Crystal & System & Functional & Remark & Quadrupole coupling C_Q of ¹⁷O [MHz] & Field-gradient asymmetry η \\
\hline
InGaZnO4 (amorphous, quench rate = 270 K/ps) & O atom (bonded to 1 In, 1 Ga and 2 Zn; 2.78 Å from the defect) at an O vacancy (charge 0; the missing O was bonded to 1 In and 2 Ga; nearest metals Ga at 1.7 Å, In at 2.0 Å, Ga at 2.1 Å, Ga at 3.0 Å and Zn at 3.3 Å) & DFT-r2SCAN & such values missed their lab check; a learned potential made the glass & 1.96 & 0.67 \\